Simulation summary

compound & symmetry & method & remark & volume [Å³/atom] \\
\hline
MoSi2V & P2/m & GGA-PBEsol & - & 13.4 \\
AgCu2O4Sb & I-42m & r²SCAN & doubtful: it relaxed to a cell whose proportions differ from the given one's by over 8% & 13.5 \\